Computed values

Task: estimate the PBE+D3(BJ) result for Cd substituting for Sb (site 3 of 3) in BiSb3Te6 (Cm) (1 in 9).
Answer: lattice parameter a 7.412 Å, b-axis lattice constant 4.287 Å, c lattice constant 20.08 Å, avg. dopant–NN distance (6 neighbors) 3.049 Å and relative change in volume per atom -1.277 %

Task: estimate the GGA-PBE result for yttrium niobate (P2$_1$, no. 4).
Answer: lattice parameter a 5.243 Å, b-axis lattice constant 5.221 Å, c lattice constant 5.427 Å, ρ 5.552 g/cm^3, ⟨d$_{NN}$⟩ 2.018 Å and conventional unit-cell parameter β 98.31 deg
Experimentally, YNbO4 (C2/c) has a density of 5.52 g/cm³.

Q: What does GGA-PBE give for the Ga$_{Sc}$ defect in InZnScO$_4$ (Imma, no. 74) (1 in 4)?
A: The lattice parameter a is 6.257 Å, the b-axis lattice constant is 6.322 Å, the c lattice constant is 8.903 Å, the avg. dopant–NN distance (6 neighbors) is 2.066 Å and the relative change in volume per atom is -1.393 %.

Q: What does r²SCAN give for Ti2CN (R-3m)?
A: The lattice parameter a is 3.023 Å, the c lattice constant is 14.86 Å, the ρ is 5.160 g/cm^3, the ⟨d$_{NN}$⟩ is 2.136 Å and the closest atom–atom distance is 2.133 Å.

Task: estimate the GGA-PBE result for Y substituting for Zr in AuBe5-type ZrNi5 (F-43m) (1 in 4).
Answer: lattice parameter a 6.741 Å, avg. dopant–NN distance (16 neighbors) 2.875 Å and relative change in volume per atom 1.688 %

Q: What does r²SCAN give for Nb2CN (P3m1)?
A: The lattice parameter a is 3.294 Å and the c lattice constant is 5.806 Å.

Q: What does GGA-PBEsol give for CdMgS2 (P3m1)?
A: The lattice parameter a is 4.076 Å, the c lattice constant is 6.578 Å, the ρ is 3.523 g/cm^3, the ⟨d$_{NN}$⟩ is 2.469 Å and the closest atom–atom distance is 2.451 Å.

Q: What does PBE+D3(BJ) give for the Mo$_{W}$ defect in WNbSe$_4$ (P$\bar{3}$m1, no. 164) (1 in 6)?
A: The lattice parameter a is 3.349 Å, the avg. dopant–NN distance (6 neighbors) is 2.546 Å and the relative change in volume per atom is -0.124 %.

Q: What does GGA-PBE give for Hg substituting for Au in Mg3Au (P63/mmc) (1 in 8)?
A: The lattice parameter a is 4.720 Å, the c lattice constant is 8.561 Å, the avg. dopant–NN distance (11 neighbors) is 2.992 Å and the relative change in volume per atom is 0.984 %.

Q: What does GGA-PBE give for Sc$_2$YN$_3$ (C2/m, no. 12)?
A: The lattice parameter a is 17.09 Å, the b-axis lattice constant is 3.289 Å and the c lattice constant is 5.699 Å.

Q: What does r2SCAN+D3(BJ) give for As substituting for S (next to 3 Mo) in TiMoS4 (P-6m2) (1 in 16)?
A: The lattice parameter a is 3.266 Å, the c lattice constant is 11.94 Å, the avg. dopant–NN distance (3 neighbors) is 2.537 Å and the relative change in volume per atom is -0.234 %.

Task: estimate the r²SCAN result for the O$_{C}$ defect (next to 2 Hf, 2 Nb and 2 Ta) in Nb$_2$TaHfC$_4$ (Cmmm, no. 65) (25% O).
Answer: lattice parameter a 6.358 Å, b-axis lattice constant 9.110 Å, c lattice constant 3.180 Å, avg. dopant–NN distance (6 neighbors) 2.358 Å and relative change in volume per atom 0.262 %

Q: What does GGA-PBE give for Al$_2$CS (R3m, no. 160) (under -3.6% of biaxial strain in the (0001) plane (on the ordered crystal's own axes))?
A: The lattice parameter a is 3.332 Å and the c lattice constant is 18.50 Å.

Task: estimate the GGA-PBEsol result for ReWO$_6$ (P4/mmm, no. 123).
Answer: lattice parameter a 5.356 Å and c lattice constant 3.786 Å

Q: What does r²SCAN give for the W$_{Sb}$ defect in CsSbO$_3$ (Pm$\bar{3}$m, no. 221) (1 in 8)?
A: The lattice parameter a is 4.150 Å and the avg. dopant–NN distance (6 neighbors) is 1.967 Å.

Q: What does GGA-PBEsol give for Pd$_2$SrGe$_2$ (I4/mmm, no. 139)?
A: The lattice parameter a is 4.360 Å and the c lattice constant is 10.24 Å.
Experimentally, it has a = 4.42, c = 10.104 Å (ThCr2Si2 type, X-ray powder diffraction).

Q: What does GGA-PBEsol give for V substituting for Ti in YTiSi (P4/nmm) (12.5% V)?
A: The lattice parameter a is 3.977 Å, the c lattice constant is 7.501 Å, the avg. dopant–NN distance (8 neighbors) is 2.698 Å and the relative change in volume per atom is -0.922 %.

Q: What does GGA-PBE give for ordered W$_{0.75}$Mo$_{0.25}$B$_2$ (P3m1, no. 156)?
A: The lattice parameter a is 3.019 Å and the c lattice constant is 14.05 Å.

Task: estimate the r²SCAN result for NiMgO$_2$ (R$\bar{3}$m, no. 166).
Answer: lattice parameter a 2.971 Å and c lattice constant 14.34 Å

Q: What does GGA-PBEsol give for the Cl$_{Se}$ defect in a sheet of ordered AlTe$_{0.5}$Se$_{0.5}$ (1 in 9)?
A: The lattice parameter a is 3.901 Å, the vertical distance between the top and bottom atoms is 5.083 Å, the avg. dopant–NN distance (3 neighbors) is 2.592 Å and the ΔA$_{atom}$/A$_{atom}$ is 0.220 %.

Task: estimate the GGA-PBEsol result for Sb substituting for Se in Cd2SeTe (P-4m2) (12.5% Sb).
Answer: lattice parameter a 4.487 Å, c lattice constant 6.253 Å, avg. dopant–NN distance (4 neighbors) 2.752 Å and relative change in volume per atom 0.864 %

Task: estimate the GGA-PBEsol result for Al$_2$CuAu (P2$_1$/m, no. 11).
Answer: lattice parameter a 6.202 Å, b-axis lattice constant 3.145 Å, c lattice constant 6.316 Å, ρ 8.500 g/cm^3, ⟨d$_{NN}$⟩ 2.501 Å and conventional unit-cell parameter β 94.20 deg

Task: estimate the GGA-PBE result for Al$_3$In$_3$P$_2$Sb$_4$ (P3m1, no. 156).
Answer: lattice parameter a 4.381 Å and c lattice constant 21.56 Å

Task: estimate the GGA-PBEsol result for Ga substituting for Sb in rock-salt SnSb (Fm-3m) (1 in 16).
Answer: lattice parameter a 6.070 Å, avg. dopant–NN distance (6 neighbors) 2.965 Å and relative change in volume per atom -1.023 %